DFT results

crystal; symmetry; case; method; remark; surface energy [J m⁻²]
Sr3PrMg8(PO4)8; No. 143; (02-21)-oriented surface; DFT-r2SCAN; -; 0.6
six-layer hexagonal barium ruthenate; -; (11-22)-oriented surface; DFT-r2SCAN; -; 1.2
BaMg6Zn4 intermetallic; No. 187; (21-30)-oriented surface; DFT-r2SCAN; -; 0.8
Mg2HgZnS4 (magnesium mercury zinc sulfide); No. 121; (114)-oriented surface; DFT-r2SCAN; -; 0.6
Mg4ZnSe5; Cmc21; (110) surface; r2SCAN+rVV10; -; 0.6
La5Te7; P-1; (2-11) surface; r2SCAN+rVV10; -; 0.5
Be4Te3Se; No. 115; (113)-oriented surface; r2SCAN+rVV10; -; 0.7
Rh16Pt7Ge; Cm; (20-1) surface; DFT-r2SCAN; -; 2.3
ScCuZn intermetallic; No. 38; (100)-oriented surface; DFT-r2SCAN; -; 1.6
TlSc4Se3 (thallium scandium selenide); No. 194; (10-13)-oriented surface; r2SCAN+rVV10; -; 1.1
Zr3ZnGa3 intermetallic; No. 12; (10-1)-oriented surface; DFT-r2SCAN; -; 1.8
In32BP31; No. 215; (210)-oriented surface; DFT-r2SCAN; -; 0.9
matlockite-type barium fluoroiodide; -; (001)-oriented surface; r2SCAN+rVV10; -; 0.2
Zr3Nb2Ga3 intermetallic; No. 193; (0001)-oriented surface; DFT-r2SCAN; -; 2.1
MgFe2Ti2Sn(PO4)6; R3; (11-26) surface; r2SCAN+U; perhaps lowered by a distortion; 0.6
hexagonal close-packed lutetium; -; (20-23)-oriented surface; r2SCAN+rVV10; -; 1.4
BaGaGe (barium gallium germanide); No. 194; (11-20)-oriented surface; DFT-r2SCAN; -; 0.7
Lu3Fe7Co2; R-3m; (11-20) surface; DFT-r2SCAN; -; 2.0
YPt5Si (yttrium platinum silicide); No. 123; (001)-oriented surface; DFT-r2SCAN; -; 1.8
Zr8CO3; No. 12; (11-1)-oriented surface; DFT-r2SCAN; -; 1.8
Au3Ga(NO2)4(NO3)16; P-1; (001) surface; r2SCAN+rVV10; -; 0.2
Sc2InN (scandium indium nitride); No. 194; (10-12)-oriented surface; DFT-r2SCAN; -; 1.4
Ca2AuGa7 intermetallic; No. 99; (111)-oriented surface; DFT-r2SCAN; -; 0.8
Gd5Si2BO13; Pm; (10-2) surface; DFT-r2SCAN; -; 1.4